Sr2CuTeO6 in I4/m, N substituting for O (5-fold site), 8.33% N; PBEsol (remark: doubtful: the moment doesn't fit the electron count, so bands are partly filled on this k-mesh); net spin magnetisation per cell 1.24 μ_B; largest single-site spin moment (m_max) 0.591 μ_B
ordered MoS₁.₅Se₀.₅ in P3m1, neutral point defect V_Mo (next to 6 S), supercell size: 24 atoms; PBEsol (remark: doubtful: the moment doesn't fit the electron count, so bands are partly filled on this k-mesh); net spin magnetisation per cell 1.812 μ_B; largest single-site spin moment (m_max) 0.230 μ_B